DFT (LDA) run on hafnium rhenium telluride Hf14ReTe10 (I4/m, #87) finished: average DOS within approximately ±0.4 eV of the Fermi level = 0.472 states/eV per atom
DFT-PBEsol run on intermetallic Mn3Fe2Pd2Ni3 (P4mm, #99), Au_Pd center (next to 8 Fe and 4 Pd), doped with 12.5% gold finished: average DOS within approximately ±0.4 eV of the Fermi level = 0.843 states/eV per atom, spin polarization near the Fermi level = -38.69 %, net spin magnetisation per cell = 77.28 μB, maximum spin magnetic moment on a single atom = 3.569 μB
DFT-PBEsol run on magnesium chromium sulfide Mg6CrS8 (Fm-3m, #225), neutral O_i center, supercell of 30 atoms finished: average DOS within approximately ±0.4 eV of the Fermi level = 0.377 states/eV per atom, spin polarization near the Fermi level = 56.01 %, net spin magnetisation per cell = 4.036 μB, maximum spin magnetic moment on a single atom = 2.342 μB
DFT-PBEsol run on intermetallic La2Ni3IrSn4 (P-4m2, #115) finished: average DOS within approximately ±0.4 eV of the Fermi level = 0.656 states/eV per atom